Simulation summary

Q: What does DFT (PBEsol) give for wurtzite-type ZnO with cadmium substituted on 25% of the cation sites (0 GPa, Zn$_{36}$Cd$_{12}$O$_{48}$ quasirandom supercell, single configuration) (remark: not checked against measurements; the gap is narrow, which makes responses unsure)?
A: The open-circuit LA velocity along c, v$_L$^D is 5.71 km/s.